DFT results

- (001)-oriented Ba2Cu2S5Th surface (C2/m, No. 12), terminated by a half layer of S over BaS, from the bulk band edges: DFT-r2SCAN electron affinity χ 4.64 eV
- beta-SeO2 (Pmc21), (100) surface, ending in half a plane of SeO over O, from the bulk band edges: DFT-HSE06 electron affinity χ 2.82 eV
- (103)-oriented As2Ba2O2Zn3 surface (I4/mmm, No. 139), terminated by ZnO over BaZn, from the bulk band edges: DFT-r2SCAN electron affinity χ 3.08 eV
- (2-1-14)-oriented F6GaInMn surface (P312, No. 149), terminated by F over MnInGaF4, from the bulk band edges: DFT-HSE06 electron affinity χ 2.55 eV
- (021)-oriented GePtSe surface (Pca21, No. 29), terminated by Se over Pt, Se, a half layer of Ge, Pt and Se, from the bulk band edges: DFT-r2SCAN electron affinity χ 4.76 eV
- (10-12)-oriented MnNiSe2 surface (P-3m1, No. 164), terminated by Se over NiMn, from the bulk band edges: DFT-r2SCAN electron affinity χ 4.63 eV
- kyanite (Al2SiO5) (P-1), (001) surface, ending in 2 O over Al and O, from the bulk band edges: DFT-r2SCAN electron affinity χ 1.49 eV
- (001)-oriented BeCdGe2P4 surface (I-4, No. 82), terminated by a half layer of P over CdGe, from the bulk band edges: DFT-HSE06 electron affinity χ 4.03 eV